First-principles data

crystal; space group; system; theory; lowest optical phonon at the zone centre (negative if imaginary) [cm⁻¹]
NbRu; P4/mmm; -0.5% uniaxial strain along [110]; DFT-PBEsol; 137.6
Cu1 I1 Te2; -; atomically thin sheet; DFT-PBEsol; 35.29